Computed values

Calculations on V6P2N (space group C2/m) with r²SCAN yield a resistivity times mean free path along worst axis of 17.0 ×10⁻¹⁶ Ω m². Calculations on La2MgPt4Si3 (space group P-4m2) with r²SCAN yield a bulk modulus of 136 GPa. With r²SCAN, we obtain for BaBiO3 (space group C2/m) a plasma frequency of 2.29 eV, a rms Fermi velocity of 4.90 ×10⁵ m/s, a resistivity times mean free path of 46.6 ×10⁻¹⁶ Ω m², a lowest plasma frequency of 0.17 eV, a highest plasma frequency of 3.53 eV and a resistivity times mean free path along best axis of 19.9 ×10⁻¹⁶ Ω m². With r²SCAN, we obtain for chalcopyrite CuInSe2 a states at the Fermi level per eV per atom of its element (Cu 3d) of 0.004, a states at the Fermi level per eV per atom of its element (In 5s) of 0.00, a states at the Fermi level per eV per atom of its element (In 5p) of 0.00 and a states at the Fermi level per eV per atom of its element (Se 4p) of 0.002. Calculations on BiZrNbO6 (space group P-31c) with r²SCAN yield a bulk modulus of 145 GPa. With r2SCAN+U, we obtain for VO2 (space group P-1) a magnetisation of 0.35 T. With r²SCAN, we obtain for Sc5TaRu6 (space group Cmmm) a states at the Fermi level of 0.57 per eV per atom. With r²SCAN, we obtain for BaPbO3 (space group Imma) an elastic constant (C11) of 204 GPa, an elastic constant (C12) of 64.2 GPa, an elastic constant (C13) of 80.1 GPa, an elastic constant (C22) of 200 GPa, an elastic constant (C23) of 79.5 GPa and an elastic constant (C33) of 213 GPa.